Computed values

compound	system	theory	remark	result
polar orthorhombic (Pca21) HfO2 with Lu on 6.25% of the cation sites and compensating vacancies on 1.56% of the O sites	(111) film at 0% biaxial strain, one quasi-random Hf30Lu2O63 cell, uniform polarization reversal through the tetragonal structure	PBEsol	not checked against measurements	switching barrier 63.6 meV per formula unit; energy of the reversed state relative to the start, with the dopants left in place 10.4 meV per formula unit; spontaneous polarization (half the charge switched along c) 50.1 μC/cm²
Pbcn ZrO2 (100) slab in vacuum (6 cation layers)	indexed on a 5.0 × 5.6 × 5.2 Å cell, with 1 × (O replaced by 2 F) on each face per 29 Å² cell	one-shot HSE06 on r²SCAN+rVV10 orbitals and geometries	not checked against measurements; the Pbcn crystal isn't quite a minimum	surface energy (mean of both faces, relative to the crystal and free HF and H2O at 0 K) 0.43 J/m²; energy relative to the bulk monoclinic (P21/c) phase and free HF and H2O at 0 K 238.1 meV per cation